DFT results

With r2SCAN+rVV10, we obtain for Bi6TeO12 (R-3) a maximum acousto-optic figure of merit M_2 for longitudinal waves of 27.97 10⁻¹⁵ s³/kg, a maximum Brillouin figure of merit n⁷p²/(ρv) of 577.7 10⁻⁹ m² s/kg, a pressure derivative of the average refractive index (dn/dP) of 10.79 10⁻³ per GPa and a largest stress-optical coefficient of 54.2 per TPa.

Calculations on neodymium carbodiimide (Nd₂(CN₂)₃) (C2/m) with r2SCAN+rVV10 yield a maximum acousto-optic figure of merit M_2 for longitudinal waves of 7.36 10⁻¹⁵ s³/kg, a maximum Brillouin figure of merit n⁷p²/(ρv) of 518.6 10⁻⁹ m² s/kg, a pressure derivative of the average refractive index (dn/dP) of 5.97 10⁻³ per GPa and a largest stress-optical coefficient of 16.7 per TPa.

Calculations on Cu₃Ta₇O₁₉ (P6₃/m) with r2SCAN+rVV10 yield a maximum acousto-optic figure of merit M_2 for longitudinal waves of 4.48 10⁻¹⁵ s³/kg, a maximum Brillouin figure of merit n⁷p²/(ρv) of 350 10⁻⁹ m² s/kg, a pressure derivative of the average refractive index (dn/dP) of -1.24 10⁻³ per GPa and a largest stress-optical coefficient of 73.27 per TPa.

Calculations on Cu₂SiSe₃ (Cc) with r2SCAN+rVV10 yield a maximum acousto-optic figure of merit M_2 for longitudinal waves of 295.92 10⁻¹⁵ s³/kg, a maximum Brillouin figure of merit n⁷p²/(ρv) of 1488 10⁻⁹ m² s/kg, a pressure derivative of the average refractive index (dn/dP) of -16.31 10⁻³ per GPa and a largest stress-optical coefficient of 68.8 per TPa.

With r²SCAN, we obtain for corundum-type In2O3 (R-3c) a maximum acousto-optic figure of merit M_2 for longitudinal waves of 4.35 10⁻¹⁵ s³/kg, a maximum Brillouin figure of merit n⁷p²/(ρv) of 168.3 10⁻⁹ m² s/kg, a pressure derivative of the average refractive index (dn/dP) of -4.96 10⁻³ per GPa and a largest stress-optical coefficient of 4.46 per TPa.

With r2SCAN+rVV10, we obtain for scandium selenite (Sc₂(SeO₃)₃) (P6₃/m) a maximum acousto-optic figure of merit M_2 for longitudinal waves of 21.32 10⁻¹⁵ s³/kg, a maximum Brillouin figure of merit n⁷p²/(ρv) of 389.3 10⁻⁹ m² s/kg, a pressure derivative of the average refractive index (dn/dP) of 29.91 10⁻³ per GPa and a largest stress-optical coefficient of 8.20 per TPa.

Calculations on CuC₃N₃H₅SBr (P2₁/c) with r2SCAN+rVV10 yield a maximum acousto-optic figure of merit M_2 for longitudinal waves of 62.30 10⁻¹⁵ s³/kg, a maximum Brillouin figure of merit n⁷p²/(ρv) of 943.3 10⁻⁹ m² s/kg and a pressure derivative of the average refractive index (dn/dP) of 48.50 10⁻³ per GPa.

With r2SCAN+rVV10, we obtain for BaSn₃O₄ (P6̄2c) a maximum acousto-optic figure of merit M_2 for longitudinal waves of 50.65 10⁻¹⁵ s³/kg, a maximum Brillouin figure of merit n⁷p²/(ρv) of 706.2 10⁻⁹ m² s/kg, a pressure derivative of the average refractive index (dn/dP) of 28.28 10⁻³ per GPa and a largest stress-optical coefficient of 27.7 per TPa.

With r2SCAN+rVV10, we obtain for BiTiNbO₆ (P1) a maximum acousto-optic figure of merit M_2 for longitudinal waves of 5.04 10⁻¹⁵ s³/kg, a maximum Brillouin figure of merit n⁷p²/(ρv) of 336 10⁻⁹ m² s/kg, a pressure derivative of the average refractive index (dn/dP) of 3.30 10⁻³ per GPa and a largest stress-optical coefficient of 17.31 per TPa.